- rhombohedral Mo2Ra3O6N2 [R-3m, No. 166]: r2SCAN shifted to the HSE06 gap threshold energy for direct absorption of 1 per micrometer 4.55 eV, calculated offset of the absorption onset above the band gap 0.15 eV, threshold energy for direct absorption of 10 per micrometer 4.66 eV, absorption coefficient at 589 nm from direct transitions 0.00 per μm, limiting efficiency of a 0.5-micrometre-thick solar cell based on the direct absorption spectrum 0.0 %